Simulation summary

GaP₃ [R-3m] was studied in DFT (PBEsol), where its density of states within about 0.2 eV of the Fermi level equals 0.165 states/eV per atom.

Within MACE-MPA-0 (machine-learned potential), HfCu₄Al [F-43m] (remark: without LO-TO splitting) is found to have a highest zone-center phonon frequency of 319 cm-1.

TiTaWAl [Imm2] was studied in SevenNet-0 (machine-learned potential), where its volume equals 16.5 Å³/atom.

ordered Sn₀.₁₂₅Ge₀.₁₂₅Si₀.₇₅ [Amm2] was studied in PBEsol on HSE06 bands + SOC, where its electron mobility at 300 K (mean over directions) equals 2067 cm²/(V s) and its hole mobility at 300 K (mean over directions) equals 2024 cm²/(V s).